Calculated properties

HfGe4S6 [P-1, no. 2]
functional: r2SCAN+rVV10
net spin moment: 0.0 Bohr magnetons per atom

Ga2TeSe [R3m, no. 160]
functional: vdW-DF3-opt2
calculated density: 5.19 g/cm^3
energy above the lowest-energy combination of other phases: 29 meV/atom

MoBO3 [R-3c], temperature: 300, grain: 1000
functional: r²SCAN
four-phonon scattering fraction for heat-carrying modes at 300 K from the Boltzmann transport equation with r2SCAN: 3.2 %
MFP below which phonons contribute 50% of κ_lat at 300 K (r²SCAN, BTE): 79.2 nm

YBi3Te6 (yttrium bismuth telluride) [R-3m, no. 166]
functional: r2SCAN+rVV10
net spin moment: 0.0 Bohr magnetons per atom

WO3 (tungsten trioxide) [P21/c, no. 14]
functional: HSEsol
net spin moment: 0.0 Bohr magnetons per atom

YCo3O6 (yttrium cobalt oxide) [Pnma, no. 62]
functional: r²SCAN
net spin moment: 0.0 Bohr magnetons per atom

Tl2ReTcS4 [P1]
functional: G0W0 with spin-orbit coupling
calculated band gap: 1.6 eV

Sn5TeS4 [Cmc21, no. 36]
functional: r²SCAN
ΔEf: -0.4 eV/atom